DFT results

H-saturated 4H-SiC(11-20), neutral N atom on C's site, 1.07 nm² slab cell by r2SCAN+rVV10 → Bader charge of the N atom (in the top atomic layer) -2.03 e, Bader charge of the N atom (in the third atomic layer) -2.39 e, Bader charge of the N atom (in the fourth atomic layer) -2.39 e, Bader charge of the N atom (in the fifth atomic layer) -2.39 e, Bader charge of the N atom (in the top atomic layer, without that site's H) -2.39 e
hexagonal MoSi2, N_i center by DFT (r2SCAN) (remark: may be far off, from a poor partition) → Bader charge of the N atom in charge state -1 -2.35 e
α-Ga2O3 [R-3c], N_O center by DFT (r2SCAN) (remark: this charge state isn't settled) → Bader charge of the N atom in charge state +5 0.54 e, Bader charge of the N atom in charge state 0 -1.25 e, Bader charge of the N atom in charge state -1 -1.66 e
interstitial N in a stack of amorphous HfO2 sandwiched between Ti3AlC(001) electrodes, defect density = 7.2×10¹³ cm⁻², located in the electrode's outer plane at interface 1 by LAK (remark: one site in one model) → Q_Bader(N) -2.18 e